DFT-HSE06 run on monoclinic ZrO2 in P21/c, Sc on Zr's site next to interstitial H, in its lowest form at each charge (remark: the pair may not be bound; not checked against measurements) finished: change in charged-state formation energy at E_F = VBM, q = -2, hydrostatic ΔV/V = -1.5% = 87 meV, change in charged-state formation energy at E_F = VBM, q = -2, hydrostatic ΔV/V = +1.5% = -47 meV, strain-induced shift in formation energy under +2% in-plane biaxial strain on (001), q = -2, E_F = E_VBM = -249 meV, formation energy change ΔE_form at the VBM for defect charge -2 (uniaxial stress ∥ [100], -1% strain) = 122 meV, formation energy change ΔE_form at the VBM for defect charge -2 (uniaxial stress ∥ [100], +1% strain) = -113 meV